Calculations on the reactant adduct in the vapor-phase ligand-exchange step WHBr4 + AlH3 → WH2Br3 + AlH2Br (calculated as a doublet) with ωB97M-V//ωB97X-D3(BJ) (remark: not checked against measurements; strong spin-orbit coupling is left out) yield an enthalpy at 298 K relative to the separated reactants of -107.8 kJ/mol. Calculations on diffusion of the pair of substitutional Mg and a vacancy on Al sites along the Σ3 (112)[1-10] symmetric tilt grain boundary in L12 Al3Sc with GGA-PBEsol (remark: not checked against measurements) yield a migration barrier (along [1-10]) of 1.30 eV, a migration barrier (along [11-1]) of 1.28 eV, a migration barrier in the easiest direction minus the bulk's of 0.27 eV and a migration barrier in the easiest direction minus the bulk's, plus the segregation energy of -0.27 eV. With ωB97M-V/C-PCM//B3LYP-D4, we obtain for aqueous silicon–hydrogen bond oxidation in the Si(SiH3)3–H cluster model of Si with HOCl as the oxidizer (+3 explicit H2O, 1 M etchant, 1-step oxidation) (remark: this method missed its lab check) a Gibbs energy of the transition state relative to the separated reactants (Si-O forms, H-O forms, Si-H breaks, O-Cl breaks and H transfer, 25 °C) of 154.9 kJ/mol. Calculations on the band of the O-H stretch of weakly hydrogen-bonded OH bonded to Si (the higher in wavenumber of 2 such; 3 modes per cell) at the reacting site before the step O-H* + HfI4 → O-HfI3* + HI on hydroxylated (101) face of α-cristobalite SiO2 with 4.9 OH nm⁻² present as single silanols (1.6 nm² per periodic cell) with r2SCAN+rVV10 (remark: such values missed their lab check in r2SCAN+rVV10) yield a harmonic wavenumber (intensity-weighted mean) of 3772 cm-1 and a harmonic wavenumber with D in place of H of 2747 cm-1. Calculations on one adsorbed manganese atom at a step with a triangular microfacet (B type) on the (0001) surface of ruthenium with transition-state theory on PBEsol (remark: the same calculation in r2SCAN+rVV10 missed its lab check on barriers; the search for paths was incomplete; a saddle lies slightly off the traced path) yield a rate per path of hopping along the step's foot (25 °C) of 4.8e+06 s⁻¹, a rate per path of hopping along the step's foot (100 °C) of 6.4e+07 s⁻¹, a rate per path of hopping along the step's foot (250 °C) of 1.2e+09 s⁻¹ and a rate per path of hopping along the step's foot (400 °C) of 6.3e+09 s⁻¹. Calculations on NiI2* → NiI* + I* on the Al-terminated NiAl(100) surface with RPBE//rev-vdW-DF2 (remark: the top lies below the separated reactants or products) yield an activation barrier from the adsorbed reactant of -0.01 eV. With optB88-vdW//rev-vdW-DF2, we obtain for SiH(CH3)3 adsorbed on Ir(111) precovered with 7.8 Cl per nm² (1.03 nm² cell) (remark: the same calculation in rev-vdW-DF2 missed its lab check on clean surfaces; it may split as it lands; the search may have missed a lower arrangement of the layer) a change in adsorption energy from the clean surface (positive if weaker) of 0.11 eV. Calculations on a Sn-on-Mo substitution in molybdenum hemicarbide (Pbcn) (rich limits from the elemental reference phases or the onset of spontaneous vacancy formation, neglecting secondary compound phases) with RPBE on r2SCAN geometries (remark: not checked against measurements) yield a solution energy (Mo-rich, Sn from bulk Sn) of 3.12 eV and a solution energy (C-rich, Sn from bulk Sn) of 2.84 eV. Calculations on a Zn atom (neighbours O at 1.99, 2.06 and 2.07 Å; H at 1.64 Å; nearest metal In at 2.90 Å; 1.64 Å from the defect) at an O vacancy with one H 2.7 Å away (charge -1; as H on metal; the missing O was bonded to 1 In, 1 Ga and 1 Zn; the metals nearest to the vacant site are Ga at 1.6 Å, Zn at 1.7 Å, In at 2.3 Å, Zn at 3.2 Å and Zn at 3.7 Å) in amorphous In-Ga-Zn oxide (In:Ga:Zn = 5:1:6) with r²SCAN (remark: not checked against measurements; a learned potential made the glass; it may ionize in a larger cell; metals trap two of the electrons, and in HSE06 such forms are almost never as stable as charge +1; without the cell's charged background, about 0.2 eV higher per unit of positive charge; with the core hole its sign may differ) yield an initial-state Zn 1s binding-energy shift (relative to its element's mean in the defect-free film) of 0.11 eV and an initial-state Zn 1s binding-energy shift (relative to the same atom without the defect) of -0.11 eV. With r2SCAN+rVV10, we obtain for the band of the O-H stretch of hydrogen-bonded OH bonded to Ga and In (the higher in wavenumber of 2 such; one mode per cell) at the reacting site before the step O-H* + O-SiH2(NEt2)* → (O)2SiH2* + HNEt2 (earlier: SiH2(NEt2)2 binds at O-H and loses NEt2 as HNEt2) on a-InGaZnO4 with 6.9 surface OH sites per nm² (1.2 nm² per periodic cell) (remark: one small patch, and a learned potential made the glass) a mean length of the stretching bonds of 0.981 Å, a Cartesian force constant between the bond's two atoms (along the bond) of 41.0 eV/Å² and a hydrogen-bond length from H to O of 1.84 Å. With r²SCAN, we obtain for bulk AlAs (F-43m) in which 3.12% of the arsenic sites are occupied by sulfur (impurity density 6.8×10²⁰ cm⁻³) (non-SOC calculation, ordered array of neutral impurities, host at its undoped r2SCAN lattice constants) (remark: not checked against measurements) a Fermi level above the conduction band edge of 0.322 eV. Calculations on the reactant complex for gas-phase oxidative addition of H2S to Ru(CO)4 to give RuH(SH)(CO)4 (singlet state) with PBE0-D3(BJ)//ωB97X-D3(BJ) (remark: not checked against measurements) yield an enthalpy at 298 K relative to the separated reactants of -72.4 kJ/mol. With rev-vdW-DF2, we obtain for the band of the Al-N stretch of N bonded to Al and two C (mixed with the symmetric N-C stretch of CH3 bonded to N; one mode per cell) at the reacting site after the step Hf(NMe2)4 → Hf(NMe2)3* + NMe2* on bare Al(111) surface (1.1 nm² per periodic cell) (remark: such values missed their lab check in r2SCAN+rVV10; the product may have lower forms) a harmonic wavenumber of 568 cm-1. With r2SCAN+rVV10, we obtain for N2H4 on an a-HfO2 slab with a surface density of 6.7 F per nm² (molecular adsorption, coverage 0.84 nm⁻²) (remark: one small patch, and a learned potential made the glass; the surface is metastable, as it has a lower form; a bond of the surface opens) a shortest bond from adsorbate N to surface Hf of 2.46 Å, a shortest hydrogen bond (N-H···F, from the adsorbate's H to the acceptor) of 1.98 Å, a largest change in N-N bond length on adsorption of 0.021 Å and a largest change in N-H bond length on adsorption of 0.008 Å. With LAK ΔSCF on r2SCAN geometries, we obtain for the metal atom (of those within 4 Å) whose 1s level changes most at interstitial H (charge +1) in a-InGaZnO (In:Ga:Zn = 2:2:1) (remark: not checked against measurements; a learned potential made the glass; some sites include a lasting rearrangement of the glass) a scatter (1σ) of the core-level Zn 2p binding-energy shift (over 11 sites where that is Zn) of 0.33 eV. Calculations on the Ga-O bond-breaking reaction in wet etching of Ga silicate by aqueous H3PO4 (cluster model Ga(OH)2(H2O)-OSi(OH)3) (3 additional explicit water molecules, 1 M etchant, pathway in which the metal first binds the incoming group) with ωB97M-V/SMD//B3LYP-D4 (remark: this method missed its lab check; the metal has fewer neighbors than in many solids, so may react far more easily than its film; the metal may hold too few waters; ωB97M-V's barriers on metals are below measured ones; forms with a further bridge, which can be much lower, were left out) yield a Gibbs energy barrier at 25 °C (largest rise from the reactants or any minimum reached first) of 30.6 kJ/mol and a log10 of the Eyring rate per bond in s⁻¹ (25 °C, 1 mol/L of etchant) of 7.4. With PBEsol on HSE06 geometries, we obtain for S on C's site next to Ti on Si's site in 4H-SiC (P63mc) (4H polytype, charge +1, spin 1/2, on the quasi-cubic site of C and the quasi-cubic site of Si, about Cs symmetry, nucleus: Si with 4 C at 1.83 to 1.91 Å, 3.23 Å from the atom with the most spin, mean of 2 alike) (remark: not fully relaxed) a net spin on the atom (in its Voronoi cell) of 0.007 electrons. Calculations on an ordered monolayer of the thiol C6H6S (R-SH → RS* + ½ H2, R = phenyl) on pristine Ti(0001) with rev-vdW-DF2 (remark: not checked against measurements; r2SCAN+rVV10's magnetism here may be an artefact; a small difference, which magnifies errors; at one density or more, a ring has leant over, and binds through its carbons; at one density or more, a packing with broken molecules is lower, so the layer may not last; at one density or more, without spin, though the layer may be magnetic) yield a reaction energy per added molecule (on going from 3.37 to 3.85 per nm², negative if favourable) of -7.5 eV. Calculations on the removal of one surface atom as ZrF4(g) on rearranged form of bare monoclinic ZrO2(001), after adsorbing 8.4 HF per nm² (1.07 nm² cell) with r2SCAN+rVV10 (remark: not checked against measurements; a rebuilt layer, which a real surface needn't reach; an upper bound) yield a removal energy (at the easiest site found, with any ligands taken from the surface) of 4.50 eV. With DD-r2SCAN + one-dimensional multiphonon theory with HSE06 coupling, we obtain for the complex formed by a Si-on-As substitution and a missing Ga atom in zinc-blende gallium monoarsenide (spin magnetic moments of 0 and 1 μB in charge states 0 and -1, respectively) (remark: it has rearranged away from the named sites; the same atoms are lower as another defect; one charge is never the lowest (negative U); one vibration describes it poorly; such values missed their lab check badly, and real capture can be far faster) a direct multiphonon capture cross-section at 300 K (electron capture at charge 0) of 2e-17 cm². Calculations on the complex formed by an O-on-P substitution and a missing Ga atom in zinc-blende gallium monophosphide (charge 0, spin 1, about C3v symmetry, nucleus: P with 3 Ga at 2.34 to 2.36 Å, with the most spin, mean of 3 alike) with r2SCAN on HSE06 geometries (remark: the isotropic part lacks core polarization) yield an isotropic ³¹P hyperfine coupling a of 263 MHz and an axial ³¹P hyperfine coupling b (A∥ = a + 2b) of 70.9 MHz. With DD-PBE0 on HSE06 geometries, we obtain for Ta on Al's site in alpha-Al2O3 (R-3c) (charge -1, spin 3/2, about C3 symmetry, nucleus: O with 3 Al at 1.79 to 1.92 Å and 1 Ta at 2.11 Å, 2.11 Å from the atom with the most spin, mean of 3 alike) an isotropic ¹⁷O hyperfine coupling a of 0.48 MHz, an axial ¹⁷O hyperfine coupling b (A∥ = a + 2b) of 2.03 MHz, a quadrupole coupling eQVzz/h of ¹⁷O of 2.19 MHz and a net spin on the atom (in its Voronoi cell) of 0.134 electrons. With LAK on r2SCAN geometries, we obtain for an O atom (bonded to 3 Ga; 3.41 Å from the defect) at an O vacancy holding one H (charge -1; as H on metal; the missing O was bonded to 3 Ga; nearest metals Ga at 1.4 Å, Ga at 1.5 Å, Ga at 2.6 Å, Ga at 2.8 Å and Ga at 3.4 Å) in amorphous Ga2O3 (remark: such values missed their lab check; a learned potential made the glass; the structure isn't a minimum in HSE06; metals trap two of the electrons) a quadrupole coupling C_Q of ¹⁷O of 5.83 MHz. Calculations on SiH2I2 on Si-terminated NbSi2(10-12) with 13.7 preadsorbed Si atoms per nm² (slab cell with a surface area of 1.53 nm²) with RPBE//rev-vdW-DF2 (remark: the same calculation in rev-vdW-DF2 missed its lab check on clean surfaces; an adsorbate has partly split; an adsorbed state may be short-lived; it may split as it lands; the layer has a lower arrangement that the search missed; it binds differently on the clean surface) yield a change in adsorption energy from the clean surface (positive if weaker) of 0.65 eV.